Calculated properties

Crystal  Space group  System  Method  Remark  Surface formation energy [J/m^2]
LaNiAs2  P4/nmm  (100) surface, 9.9 Å film  PET-OMat-S (machine-learned potential)  -  0.83
Cd₂Hg₂ZnSe₅(100) surface  I-4m2  d_slab = 6.4 Å  PET-MAD-S 1.6 (machine-learned potential)  -  0.34
LaSnSe(100) surface  I4/mmm  d_slab = 6.3 Å  DFT (PBEsol)  -  0.92
CdIn₂GeAs₄(100) surface  I-42m  d_slab = 6.0 Å  PBEsol+D3  doubtful: it includes the strain energy of another functional's geometry  1.02
Sc₃MnC₃(001) surface  Cmcm  d_slab = 4.7 Å  HSE06 hybrid DFT  doubtful: it includes the strain energy of another functional's geometry  1.50
Zr₂MnCu(110) surface  P4/mmm  d_slab = 4.5 Å  r2SCAN meta-GGA  -  1.44
Ta₂C(10-10) surface  P-31m  d_slab = 17.1 Å  DFT (PBEsol)  -  3.66
CaAl2O4  P21/m  (010) surface, 3.8 Å film  DFT-LDA  doubtful: it includes the strain energy of another functional's geometry  1.33